{"compound": "fluorinated monoclinic HfO₂(-111) surface with 18.3 F atoms per nm²", "system": "one impact of a neutral 50 eV Ar atom, 75° from the surface normal, b = 0.66 Å from F (1.8 Å above the top) and b = 1.29 Å from F (1.0 Å above the top), T_slab = 0 K, depth below the uppermost host atom, negative above", "method": "r2SCAN molecular dynamics", "remark": "one trajectory, not a mean", "kinetic energy carried by the projectile 0.8 fs into the trajectory [eV]": 50.02, "kinetic energy carried by the projectile 5 fs into the trajectory [eV]": 49.98, "kinetic energy carried by the projectile 9.2 fs into the trajectory [eV]": 49.87, "kinetic energy carried by the projectile 13.4 fs into the trajectory [eV]": 49.76, "kinetic energy carried by the projectile 17.6 fs into the trajectory [eV]": 49.81, "kinetic energy carried by the projectile 21.8 fs into the trajectory [eV]": 49.92}
{"compound": "Si(100)-(2×1) with F-saturated dimers (1 F on each dimer Si)", "system": "one impact of a neutral 25 eV Kr atom, normal incidence, impact parameter 1.31 Å to Si (2.5 Å below the top) and 0.63 Å to another Si (3.9 Å below the top), slab at 0 K, depths below the host's highest atom, negative above it", "method": "r2SCAN molecular dynamics", "remark": "one trajectory, not a mean", "kinetic energy carried by the projectile 54.2 fs into the trajectory [eV]": 21.13, "kinetic energy carried by the projectile 63.8 fs into the trajectory [eV]": 18.05, "kinetic energy carried by the projectile 76.8 fs into the trajectory [eV]": 12.25, "kinetic energy carried by the projectile 105.2 fs into the trajectory [eV]": 4.33, "kinetic energy carried by the projectile 258.2 fs into the trajectory [eV]": 0.17, "kinetic energy carried by the projectile 468.2 fs into the trajectory [eV]": 0.44}
{"compound": "α-cristobalite SiO2(101) with 2.4 OSiMe3 and 2.4 OH per nm²", "system": "one impact of a neutral 25 eV Ar atom, incident along the normal, aimed at a point 0.1 Å from the highest Si atom, on a line that passes 0.87 Å from H 2.2 Å above the top and 1.28 Å from C 1.2 Å above the top, slab at 0 K, depths below the host's highest atom, negative above it", "method": "r2SCAN molecular dynamics", "remark": "the total energy wasn't well conserved; one trajectory, not a mean", "kinetic energy carried by the projectile 1.2 fs into the trajectory [eV]": 25.00, "kinetic energy carried by the projectile 7.1 fs into the trajectory [eV]": 24.92, "kinetic energy carried by the projectile 13 fs into the trajectory [eV]": 24.26, "kinetic energy carried by the projectile 19 fs into the trajectory [eV]": 21.64, "kinetic energy carried by the projectile 26 fs into the trajectory [eV]": 17.59, "kinetic energy carried by the projectile 33.1 fs into the trajectory [eV]": 13.02}
{"compound": "bare Si₀.₅Ge₀.₅(100)-p(2×2) with asymmetric dimers", "system": "one impact of a neutral 5 eV H atom, incidence: normal, impact parameters: 0.80 Å (first-layer Ge) and 1.81 Å (Ge, 1.5 Å deep), slab temperature: 0 K, depth origin: topmost host atom, positive downward", "method": "r2SCAN molecular dynamics", "remark": "one trajectory, not a mean", "kinetic energy carried by the projectile 10.4 fs into the trajectory [eV]": 6.00, "kinetic energy carried by the projectile 12.3 fs into the trajectory [eV]": 5.17, "kinetic energy carried by the projectile 18.4 fs into the trajectory [eV]": 5.71, "kinetic energy carried by the projectile 23.8 fs into the trajectory [eV]": 6.04, "kinetic energy carried by the projectile 31.4 fs into the trajectory [eV]": 5.74, "kinetic energy carried by the projectile 37.5 fs into the trajectory [eV]": 4.72}
{"compound": "single-layer WSe₂ nanosheet", "system": "one impact of a neutral 25 eV Kr atom, θ = 0°, impact parameters 0.51 Å to the topmost Se and 1.48 Å to W 1.7 Å below the top, T = 0 K, depth z positive into the slab from the highest host atom, z < 0 above it", "method": "r2SCAN molecular dynamics", "remark": "one trajectory, not a mean", "kinetic energy carried by the projectile 73.6 fs into the trajectory [eV]": 1.19, "kinetic energy carried by the projectile 107 fs into the trajectory [eV]": 2.05, "kinetic energy carried by the projectile 135.2 fs into the trajectory [eV]": 2.60, "kinetic energy carried by the projectile 161.4 fs into the trajectory [eV]": 2.73, "kinetic energy carried by the projectile 187.3 fs into the trajectory [eV]": 2.74}